Calculated properties

When the lanthanum palladium copper silicide La2Pd3CuSi4 (P-4m2, no. 115) is calculated with r²SCAN, the electron occupation of the 5d subshell per lanthanum atom is 2.3, the centroid of the occupied La 5d PDOS (EF = 0) is -2.61 eV, the electron occupation of the 4f subshell per lanthanum atom is 0.2, the centroid of the occupied La 4f PDOS (EF = 0) is -2.01 eV, the electron occupation of the 4d subshell per palladium atom is 9.2 and the centroid of the occupied Pd 4d PDOS (EF = 0) is -4.07 eV.

When the strontium calcium silicide Sr2CaSi6 (P6/mmm, no. 191) is calculated with r²SCAN, the electron occupation of the 3p subshell per silicon atom is 3.3 and the centroid of the occupied Si 3p PDOS (EF = 0) is -3.92 eV.

When PdAsO4 (Pnc2, no. 30) is calculated with r²SCAN, the electron occupation of the 2p subshell per oxygen atom is 4.8 and the O 2p-band center vs. VBM (occupied states) is -4.55 eV.

When Na4(AsO4)(OH) (Pnma, no. 62) is calculated with r²SCAN, the electron occupation of the 2p subshell per oxygen atom is 5.1 and the O 2p-band center vs. VBM (occupied states) is -1.51 eV.

We ran r2SCAN+U+rVV10 on the lead manganese bromide PbMn2Br6 (C2/m, no. 12) and found that its electron occupation of the 6s subshell per lead atom is 2.0, its Pb 6s-band center vs. VBM (occupied states) is -6.55 eV, its electron occupation of the 6p subshell per lead atom is 1.4, its electron occupation of the 3d subshell per manganese atom is 5.2, its Mn 3d-band center vs. VBM (occupied states) is -3.32 eV and its electron occupation of the 4p subshell per bromine atom is 5.5.

We ran r²SCAN on Sr3Pd3Al8 intermetallic (Immm, no. 71) and found that its electron occupation of the 4d subshell per palladium atom is 9.4, its centroid of the occupied Pd 4d PDOS (EF = 0) is -3.51 eV, its electron occupation of the 3p subshell per aluminum atom is 2.4 and its centroid of the occupied Al 3p PDOS (EF = 0) is -2.73 eV.

We ran r2SCAN+U+rVV10 on CuCdCl4·4H2O (P-1) and found that its electron occupation of the 3d subshell per copper atom is 9.2, its Cu 3d-band center vs. VBM (occupied states) is -3.30 eV, its electron occupation of the 4d subshell per cadmium atom is 10, its Cd 4d-band center vs. VBM (occupied states) is -6.53 eV, its electron occupation of the 2p subshell per oxygen atom is 5.0 and its O 2p-band center vs. VBM (occupied states) is -4.43 eV.

We ran r2SCAN+rVV10 on the cadmium gallium bismuth sulfide CdGa4Bi4S (R3m, no. 160) and found that its electron occupation of the 4d subshell per cadmium atom is 10, its centroid of the occupied Cd 4d PDOS (EF = 0) is -9.38 eV, its electron occupation of the 4s subshell per gallium atom is 1.2, its centroid of the occupied Ga 4s PDOS (EF = 0) is -6.81 eV, its electron occupation of the 4p subshell per gallium atom is 1.9 and its electron occupation of the 6s subshell per bismuth atom is 1.6.

When In3Sn2Bi intermetallic (P21/m, no. 11) is calculated with r²SCAN, the electron occupation of the 5s subshell per indium atom is 1.3, the centroid of the occupied In 5s PDOS (EF = 0) is -4.92 eV, the electron occupation of the 5p subshell per indium atom is 1.8, the centroid of the occupied In 5p PDOS (EF = 0) is -3.54 eV, the electron occupation of the 5s subshell per tin atom is 1.5 and the centroid of the occupied Sn 5s PDOS (EF = 0) is -6.80 eV.

When Ba2Zn4Ga3Sn intermetallic (P-4m2, no. 115) is calculated with r²SCAN, the electron occupation of the 4p subshell per gallium atom is 3.1, the centroid of the occupied Ga 4p PDOS (EF = 0) is -2.14 eV, the electron occupation of the 5s subshell per tin atom is 1.6, the centroid of the occupied Sn 5s PDOS (EF = 0) is -7.23 eV, the electron occupation of the 5p subshell per tin atom is 3.4 and the centroid of the occupied Sn 5p PDOS (EF = 0) is -2.74 eV.

We ran r2SCAN+rVV10 on C8H18Cl2Cu2S2 (P21/c, no. 14) and found that its electron occupation of the 3p subshell per chlorine atom is 5.7 and its Cl 3p-band center vs. VBM (occupied states) is -3.16 eV.

When Ca3Mg3In2Ga intermetallic (P-62m, no. 189) is calculated with r²SCAN, the electron occupation of the 5s subshell per indium atom is 1.6, the centroid of the occupied In 5s PDOS (EF = 0) is -5.36 eV, the electron occupation of the 5p subshell per indium atom is 3.4, the centroid of the occupied In 5p PDOS (EF = 0) is -1.31 eV, the electron occupation of the 4s subshell per gallium atom is 1.6 and the centroid of the occupied Ga 4s PDOS (EF = 0) is -6.06 eV.